Calculated properties

| Formula | Symmetry | Case | Method | Result |
|---|---|---|---|---|
| Ni5Li | P-62m, No. 189 | - | MS-PBEl | density of states within about 0.2 eV of the Fermi level 1.218 states/eV per atom; spin polarisation near the Fermi level -73.97 %; largest spin moment on one atom 0.670 μB |
| Zn2Al2SiGeO8F2 | C2 | - | HSE06 | volume 10 Å³/atom |
| HgO | P3221 | -1% uniaxial strain along [11-20] | HSE06+D3 | mean transverse strain 0.235 % |
| Mg7Pb | P-6m2 | - | WC | theoretical band gap 0.0 eV |